{"formula": "La2GaBi4", "sg": "P-4m2", "xc": "r2SCAN+rVV10", "bulk modulus [GPa]": 54}
{"formula": "SrCa8As6", "sg": "R-3, no. 148", "xc": "r2SCAN+rVV10", "bulk modulus [GPa]": 41}
{"formula": "C16H20Mo6N6O22Zn", "sg": "P-1", "xc": "r2SCAN+rVV10", "bulk modulus [GPa]": 34}
{"formula": "Mn6Ge2P", "sg": "P-62m", "xc": "r²SCAN", "bulk modulus [GPa]": 146}
{"formula": "Sr5Pt2Ag", "sg": "I4/mcm, no. 140", "xc": "r²SCAN", "bulk modulus [GPa]": 32}
{"formula": "BaGa2Sn2", "sg": "I4/mmm, no. 139", "xc": "r²SCAN", "bulk modulus [GPa]": 48}
{"formula": "HfAu5", "sg": "C2/m", "xc": "r²SCAN", "bulk modulus [GPa]": 148}
{"formula": "La5Au3Al17", "sg": "I4mm, no. 107", "xc": "r²SCAN", "bulk modulus [GPa]": 84}
{"formula": "Zn3BeO4", "sg": "I-42m, no. 121", "xc": "r²SCAN", "bulk modulus [GPa]": 166}
{"formula": "YZnSn2", "sg": "P4/mmm, no. 123", "xc": "r²SCAN", "bulk modulus [GPa]": 66}
{"formula": "Y4RuPd3", "sg": "P4/mmm, no. 123", "xc": "r²SCAN", "bulk modulus [GPa]": 102}
{"formula": "ScZrFe2Ge2C", "sg": "Cm, no. 8", "xc": "r²SCAN", "bulk modulus [GPa]": 138}